DFT results

Ba2HfS4 (001) with a Pr2O2Se (0001) overlayer / r²SCAN+rVV10 / interfacial work of separation 0.70 J/m2 / d_min (film–substrate) 2.57 Å / interface dipole 0.23 eV
substitutional S on Ge or Si sites at the Ge/Si0.25Ge0.75(001) interface, areal density 1.59 × 10¹⁴ cm⁻² / r2SCAN meta-GGA (remark: the alloy is an ordered stand-in) / ΔE (main interface site → interstitial site in bulk Si0.25Ge0.75) -0.06 eV / substitutional impurity energy on the germanium site in the bulk region of Si0.25Ge0.75, referenced to the principal interface site 0.01 eV / energy at the Ge site in the sixth atomic layer of Si0.25Ge0.75 relative to the main interface site 0.01 eV / relative energy of the interface interstitial (main interface site as zero) -0.05 eV / energy relative to the main interface site (Ge site, third atomic layer of Si0.25Ge0.75) 0.02 eV / solute energy relative to the main interface site (substituted for Si, second atomic layer on the Si0.25Ge0.75 side) 0.11 eV
Cmcm BaPdS2(110) on F-43m ZnS(110) / r²SCAN+rVV10 with HSE06 band edges / valence band step from the substrate to the film 1.25 eV / conduction band step from the substrate to the film -0.95 eV
P4mm BaTiO3(100) on P21/m Y2S3(10-1) / r²SCAN+rVV10 / d_min (film–substrate) 2.32 Å